Calculated properties

1. PtSeTe [P3m1], sheet, 1 layer: LDA (remark: doubtful: it includes the strain energy of another functional's geometry) heat of formation -0.1 eV/atom
2. ZrMoS4 [Pmmn]: LDA (remark: doubtful: it includes the strain energy of another functional's geometry) heat of formation -1.3 eV/atom
3. ordered PbMo0.5W0.5O4 [I-4]: r²SCAN (remark: doubtful: it includes the strain energy of another functional's geometry) heat of formation -2.1 eV/atom
4. SnPb3 [P3m1]: PET-OMAD-S (machine-learned potential) heat of formation 0.2 eV/atom
5. LaPtIn [P-62m]: r²SCAN heat of formation -1.1 eV/atom
6. ZnSiSb2 [R3m]: PET-OMAD-S (machine-learned potential) heat of formation 0.1 eV/atom
7. PtNiS2 [R3m]: PBE (remark: doubtful: it includes the strain energy of another functional's geometry) heat of formation -0.2 eV/atom
8. Zr2Hf2C3N [I4/mmm]: PBEsol heat of formation -1.3 eV/atom
9. YGaAl2O6 [R3]: PBE heat of formation -2.8 eV/atom
10. ordered In0.5Ga0.5Se0.75Te0.25 [P3m1]: SCAN (remark: doubtful: it includes the strain energy of another functional's geometry) heat of formation -0.5 eV/atom
11. Al3GaTe4 [I-42m]: PBE heat of formation -0.1 eV/atom
12. Na2TaNbO6 [P4/m]: PBE heat of formation -2.6 eV/atom